compound, system, functional, remark, "solute energy at the most stable free-surface site on either side of the fracture, relative to substitutional solution in bulk Rh (negative = segregates) [eV]"
fcc Rh symmetric tilt Σ5 (210)/[001] GB with Zn solute, one segregated atom for every 0.81 nm² of boundary, r2SCAN, not checked against measurements; the host has moments that may be an artifact, -0.92